Calculated properties

1. the aqueous cleavage of the Si-Si bond of Si(OH)3-SiH3 (a cluster model of silicon) by F⁻ with NH4⁺, 3 further explicit waters, etchant at 1 mol/L, its parts already together, associative path: DLPNO-CCSD(T)/CBS//B3LYP-D4 plus ωB97M-V/SMD solvation (remark: this method missed its lab check; the change with temperature is unreliable) common logarithm of the transition-state theory (TST) rate per bond per second with 1 molar pre-associated etchant at 80 °C 2.5
2. S at the hcp Ru Σ7 (21-30)[0001] symmetric tilt GB, minimum-energy interstitial configuration, one solute per 0.61 nm²: r²SCAN (remark: this method missed its lab check) segregation energy relative to a substitutional site in bulk Ru (negative = favorable segregation) -2.29 eV